Computed values

When a Ga atom (bonded to 4 O; to 5 O without the defect; 3.95 Å from the defect) at an O vacancy (charge +2; the missing O was bonded to 1 In, 1 Ga and 1 Zn; nearest metals In at 2.2 Å, Ga at 2.4 Å, Zn at 2.7 Å, Zn at 2.8 Å and In at 3.2 Å) in InGaZnO4 with an amorphous structure is calculated with HSE06 on r2SCAN geometries (remark: such values missed their lab check; a learned potential made the glass), the ⁷¹Ga quadrupole coupling C_Q (eQV_zz/h) is -14.3 MHz.